| Crystal | Symmetry | Case | Functional | Remark | Energy of substitution [eV] |
|---|---|---|---|---|---|
| Ba3SrH6N2Se12 | P-6 | P at the Se position (PSe) (2-fold site), 1 in every 12 substituted | revPBE+D3(BJ) | doubtful: it includes the strain energy of another functional's geometry | 0.75 |
| CuAl | P-6m2 | In substituting for Cu, 1 in 18 | SevenNet-0 (machine-learned potential) | - | 0.99 |